Calculated properties

tetragonal intermetallic CsCd₄Bi₃ in P4/mmm, uniaxially strained by +2.4% along [110], zero transverse strain by HSE → calculated band gap 0.00 eV
hexagonal intermetallic La₆InGa in P6̄m2, at p = 2 GPa by GGA-PBEsol → volume 28.3 Å³/atom
triclinic C₄H₅Cl₃O₃ in P1̄, at p = 6 GPa by r2SCAN+D3(BJ) → hole mass (harmonic mean over directions) 2.742 m_e
tetragonal intermetallic Ca₂MgAg₄Ga₃ in P4̄m2 by HSEsol → density of states within about 0.2 eV of the Fermi level 0.369 states/eV per atom
monoclinic C₆H₁₈SSi₂ in C2/c, at p = 4 GPa by r2SCAN+D3(BJ) → calculated smallest direct gap 5.446 eV
Al6AsP5 in Cm, +2% uniaxial strain along [001], other dimensions held by r²SCAN → hole mass (harmonic mean over directions) 0.351 m_e, energy relative to the unstrained cell 4.171 meV/atom, uniaxial stress, positive in tension 3.196 GPa
orthorhombic hafnium titanium chromium nitride (Hf₂TiCrN₄) in Imma by HSE → calculated band gap 0.00 eV
Ba6HfSn3O14 in Amm2 by MACE-MPA-0+D3(BJ) (machine-learned potential) → shear modulus (Hill average) 65.16 GPa, Young's modulus (Hill average) 165.7 GPa, Poisson's ratio (Hill average) 0.272, longitudinal speed of sound in a polycrystal 5.466 km/s, transverse speed of sound in a polycrystal 3.061 km/s, elastic Debye temperature 404.7 K
tetragonal hafnium zirconium titanium nitride (Hf₆ZrTiN₂) in P4/mmm, P4/mmm ordering, 33% unlike pairs by PET-OMat-S (machine-learned potential) → energy relative to the Fm-3m order -6.154 meV/atom
Fe2Mn5 in Immm by MACE-MPA-0 (machine-learned potential) → lowest optical phonon at the zone centre (negative if imaginary) 62.13 cm⁻¹
monoclinic intermetallic Mn₂PdNi₃ in P2/m by LDA → density of states within about 0.2 eV of the Fermi level 1.022 states/eV per atom, spin polarisation near the Fermi level 7.04 %, largest spin moment on one atom 3.405 μB
Au3Pd in I4/mmm by HSE → density of states within about 0.2 eV of the Fermi level 0.253 states/eV per atom, mean Fermi velocity 11.78 10⁵ m/s, shear modulus (Hill average) 31.07 GPa, Young's modulus (Hill average) 87.27 GPa, elastic constant C11 177.9 GPa, elastic constant C12 132.2 GPa